We ran r2SCAN+rVV10 on Mg-doped tetragonal (P42/nmc) Hf0.5Zr0.5O2 with Mg on 3.12% of cation sites and compensating vacancies on 1.56% of O sites (no applied stress, one SQS realization with cell contents Zr16Hf15MgO63) and found that its effective coordination number of O is 3.4 and its mean bond length of O is 2.144 Å. We ran r2SCAN+rVV10 on tetragonal (P42/nmc) HfO2 with Y on 3.12% of the cation sites, Sc on 3.12% of the cation sites and compensating vacancies on 1.56% of the O sites (stress-free, one quasi-random Hf30YScO63 cell) (remark: the tetragonal cell is distorted, and is tetragonal only on average) and found that its effective coordination number of O is 3.4 and its mean bond length of O is 2.138 Å.